Computed values

A neutral vacant S site (Vac_S) (site 3 of 6) in NbW3S6Te2 (Cm) (24-site supercell, all Δμ = 0 relative to the elemental phases) was studied in rVV10, where its energy of formation equals 2.96 eV. Within r²SCAN, Hg substituting for Zn (next to 4 S) in Zn4S3Te (P-4m2) (1 in 16) is found to have a length of lattice vector a of 3.981 Å, a lattice constant c of 11.11 Å, an avg. dopant–NN distance (4 neighbors) of 2.544 Å and a per-atom volume change ΔV/V0 of 1.739 %. scandium(III) selenide (Sc2Se3) (Fddd) was studied in HSE, where its theoretical maximum gap around the Fermi energy equals 1.477 eV and its theoretical HOMO-LUMO gap equals 1.477 eV. As measured, Sc2Se3 (Fddd) has a band gap of 2.13 eV. Within r²SCAN+D3(BJ), the (100) surface of BaZnO2 (Pna21) (15.8 Å film) is found to have a theoretical energy gap of 2.07 eV. Bi substituting for Mg in MgGeP2 (I-42d) (1 in 10) was studied in GGA-PBEsol, where its ΔE_sub equals 2.83 eV. Within PET-OMat-S (machine-learned potential), Ni-site Co (Co_Ni) in ScRhNiZn (F-43m) (1/8 substitution) is found to have a ΔE_sub of 0.44 eV. A neutral vacant Ru site (Vac_Ru) (site 2 of 3) in Ta2Ru5Al3 (P-1) (30 atoms per supercell) was studied in r²SCAN, where its electronic density of states near the Fermi level (within about 0.4 eV) equals 0.419 states/eV per atom. Within GW (G₀W₀@r²SCAN), O-site As (As_O) (site 2 of 7) in β-magnesium pyrovanadate (As doping level: 7.14%) (remark: doubtful) is found to have a theoretical maximum gap around the Fermi energy of 1.924 eV. Within r²SCAN, a (10-10) slab of WPt3 (P6_3/mmc) (9.5 Å thick film) is found to have an E_surf of 1.88 J m-2. Sr3AsSb (Pmmn) was studied in PET-MAD-S 1.6+D3(BJ) (machine-learned potential), where its atomic volume equals 35.0 Å³ per atom. The neutral H interstitial (H_i) in Sc6RuBi2 (P-62m) (27 atoms per supercell) was studied in r²SCAN, where its electronic density of states near the Fermi level (within about 0.4 eV) equals 0.812 states/eV per atom. Within GGA-PBEsol, the (110) surface of Sr2V2O7 (C2/m) (17.6 Å film) is found to have an E_vac − E_CBM of 3.05 eV. A (010) slab of Ga5AlP4As2 (Cm) (17.5 Å thick film) was studied in HISS+SOC, where its E_vac − E_CBM equals 4.05 eV. A (010) slab of CsK2Br3 (Immm) (6.9 Å thick film) was studied in GGA-PBEsol, where its ionization potential equals 5.82 eV. Within HSE06+D3, a sheet of Li2PdBr6 (P-31m) (4 ML) is found to have an E_vac − E_CBM of 5.64 eV. The neutral Ir self-interstitial (Ir_i) in Sr2IrCu3Ga4 (P-4m2) (30-site supercell, all Δμ = 0 relative to the elemental phases) was studied in SevenNet-l3i5 (machine-learned potential), where its energy of formation equals 1.05 eV. Within DFT-LDA, Mn-site Cr (Cr_Mn) in β-Mn3Al9Si (1/6 substitution) (remark: doubtful: it includes the strain energy of another functional's geometry) is found to have a ΔE_sub of 0.40 eV. Pb-site Ga (Ga_Pb) in In2PbCl2Br2 (P-1) (1/5 substitution) was studied in HSE (remark: doubtful: it includes the strain energy of another functional's geometry), where its ΔE_sub equals 1.53 eV. A sheet of Cd2SnBr6 (C2/m) (2 layers) was studied in optB86b-vdW, where its E_vac − E_CBM equals 4.10 eV. Neutral Pt on the Fe site (Pt_Fe) (next to 4 Co and 10 Fe) in Fe9Co2Pt (P4/mmm) (24-site supercell, all Δμ = 0 relative to the elemental phases) was studied in SCAN+rVV10 (remark: doubtful: it includes the strain energy of another functional's geometry), where its energy of formation equals -0.69 eV. Within HSE, Se-site As (As_Se) (site 4 of 4) in lanthanum diselenide (LaSe2) (Pma2) (1/16 substitution) (remark: doubtful) is found to have a total spin magnetic moment of the cell of 0.000 μ_B and a max. atomic spin moment ms of 0.000 μ_B. Hg-site Al (Al_Hg) (next to 4 Te) in Hg2Zn5Se2Te5 (P1) (1/4 substitution) was studied in r²SCAN, where its length of lattice vector a equals 4.314 Å, its unit-cell edge length b equals 7.512 Å, its lattice constant c equals 12.90 Å, its avg. dopant–NN distance (4 neighbors) equals 2.642 Å and its per-atom volume change ΔV/V0 equals -0.181 %. Au substituting for Pt (site 3 of 4) in MnFe4Pt4Ni (P4mm) (6.25% Au) was studied in r²SCAN (remark: not the ground state), where its electronic density of states near the Fermi level (within about 0.4 eV) equals 0.594 states/eV per atom, its DOS spin polarization near EF equals -54.94 %, its total spin magnetic moment of the cell equals 74.89 μ_B and its max. atomic spin moment ms equals 3.887 μ_B. MnAu5Cu6 (Immm) was studied in HSE (remark: doubtful: it includes the strain energy of another functional's geometry), where its ΔHf equals -0.11 eV/atom.